ωB97X-D3(BJ) run on gaseous [LiI]2, name: lithium iodide dimer finished: net charge on each Li atom from Hirshfeld population analysis = 0.35 e, net charge on each I atom from Hirshfeld population analysis = -0.35 e
ωB97X-D3(BJ) run on gaseous [LiF]2, name: lithium fluoride dimer finished: net charge on each Li atom from Hirshfeld population analysis = 0.53 e, net charge on each F atom from Hirshfeld population analysis = -0.53 e